We ran r2SCAN+D3(BJ) on Sc₂BiSbTe₆ in Cm, monoclinic and found that its crystal density is 6.239 g/cm^3, its nearest-neighbor distance averaged over all atoms is 2.926 Å, its a-axis length is 20.62 Å, its lattice constant b is 4.220 Å, its c lattice constant is 7.310 Å and its conventional unit-cell parameter β is 96.80 degrees.
We ran v2-sregTM on the tantalum niobium vanadium oxide TaNbV₂O₆ in R3, rhombohedral and found that its calculated E_gap is 0.00 eV.
When Cd₆S₅Se in C222, orthorhombic is calculated with PET-OMat-S (machine-learned potential), the volume is 26.7 Å^3/atom.
When Au₂CdSiTe₄ in I-42m, tetragonal is calculated with PBEsol+D3(BJ), the formation enthalpy is 0.15 eV/atom.
When Na3RhO4 in I4/mmm is calculated with PBEsol, the formation enthalpy is -1.05 eV/atom.
We ran BEEF-vdW on Pb7Si4C3 in R3m (remark: doubtful: it includes the strain energy of another functional's geometry) and found that its formation enthalpy is 0.74 eV/atom.
When CoAu4Cu5 in P3m1 is calculated with LAK, the magnetization M is 0.20 μB/atom.
When the titanium aluminum oxide Ti₆Al₂O in P-3m1, trigonal (under 6 GPa pressure) is calculated with PBEsol+DMFT, the max. long-lived d moment (PM state) is 0.201 μB, the largest instantaneous d-shell magnetic moment is 1.646 μB and the quasi-particle mass in units of the bare band mass is 1.262.
We ran HSE06 on the chromium tantalum vanadium boride CrTa₄VB₆ in P2/m, monoclinic and found that its formation enthalpy is -0.50 eV/atom.
When Ba₂I₃Br in P-3m1, trigonal is calculated with LDA, the volume is 35.9 Å^3/atom.
When Cu₂HgGeS₃Se in Cm, monoclinic is calculated with HSE06, the calculated E_g (direct) is 1.068 eV and the hole effective mass (harmonic mean over directions) is 0.324 m_e.
When IrPdNi₄Ge₄Si₂ in I4mm, tetragonal is calculated with r2SCAN+rVV10+SOC, the average DOS within approximately ±0.4 eV of the Fermi level is 0.454 states/eV per atom.
When InB₄P₂As₃ in Imm2, orthorhombic is calculated with SCAN, the volume is 14.8 Å^3/atom.
When the Mn-Ni-Zn compound MnNi₆Zn in P4/mmm, tetragonal is calculated with PBEsol, the average DOS within approximately ±0.2 eV of the Fermi level is 1.085 states/eV per atom, the electron spin polarization in an energy window around E_F is -12.97 %, the max. atomic spin moment m_s is 2.976 μB, the magneto-crystalline anisotropy energy per atom (positive values indicate an easy axis) is 0.028 meV/atom, the magnetocrystalline anisotropy constant K (K > 0 for an easy axis) is 0.418 MJ/m³ and the orbital magnetic moment μ_L of the most magnetic species is 0.013 μB.
When the Au-Ag-Co-Sn compound Au₇AgCoSn₃ in Imm2, orthorhombic is calculated with PET-OMat-S (machine-learned potential), the bulk modulus B_0 is 94 GPa.
We ran PBE0-1/3 on the yttrium lutetium lanthanum oxide YLuLa₂O₆ in P-3m1, trigonal and found that its lowest photon energy hν with α ≥ 10 μm⁻¹ is 7.069 eV, its reflectivity R(λ = 589 nm) is 9.322 %, its index of refraction n for 589 nm light is 1.879, its k (589 nm) is 0.000, its index of refraction n for 193 nm light is 2.233 and its k (193 nm) is 0.117.
In the lab, SrMg3SiN4 (I41/a) shows a band gap of 3.9 eV (approximate). We ran HSE06 on SrMg3SiN4 in Cm and found that its calculated E_gap is 3.08 eV.
We ran revTPSS on Y3InAlN5 in R3m and found that its hole effective mass (harmonic mean over directions) is 0.614 m_e.
In the lab, ZnAs2 (P21/c) shows a band gap of 0.92 eV. We ran r2SCAN+D4 on ZnAs2 in Pa-3 and found that its calculated E_gap is 0.00 eV.
When the sodium copper vanadium sulfide NaCu₂VS₄ in P-42m, tetragonal (-1.2% [110] uniaxial strain) is calculated with HSE06 (remark: doubtful), the hole effective mass (harmonic mean over directions) is 0.754 m_e.
We ran r2SCAN-L on the Ca-Mg-Cu compound Ca₂Mg₃Cu₂ in C2/m, monoclinic (remark: doubtful: it includes the strain energy of another functional's geometry) and found that its formation enthalpy is -0.13 eV/atom.
We ran r2SCAN on CaIr2Al7 in I4/mmm and found that its average DOS within approximately ±0.2 eV of the Fermi level is 0.467 states/eV per atom, its Hill shear modulus is 53.56 GPa, its polycrystalline Young's modulus (Hill) is 136.2 GPa, its single-crystal elastic constant C11 is 183.5 GPa, its single-crystal elastic constant C12 is 45.84 GPa and its single-crystal elastic constant C13 is 71.14 GPa.
We ran MGGAC on Pd3Ni3GeSi5 in P4mm (-2.4% uniaxial strain along [110]) and found that its average DOS within approximately ±0.4 eV of the Fermi level is 0.280 states/eV per atom.
In the lab, MnS (Fm-3m) shows a density of 3.99 g/cm³ (α, pycnometry) and a = 5.223 Å (rock salt). When the manganese sulfide MnS in Fm-3m, cubic is calculated with PBEsol (remark: not the ground state), the crystal density is 4.736 g/cm^3, the nearest-neighbor distance averaged over all atoms is 2.480 Å, the a-axis length is 4.960 Å and the avg. NN distance at the Mn site (6 neighbors) is 2.480 Å.